First-principles data

Q: What does PBEsol give for MoTa2AsP2 (Amm2)?
A: The bulk modulus B0 is 210 GPa.

Task: estimate the rVV10 result for Be2F3I (Cm).
Answer: bulk modulus B0 14 GPa

Q: What does LDA give for Cu2Rh (Fd-3m)?
A: The computed energy gap is 0.00 eV.

Task: estimate the PET-OMat-S (machine-learned potential) result for V4Mn5Os (Cmmm).
Answer: atomic volume 12.2 Å3/atom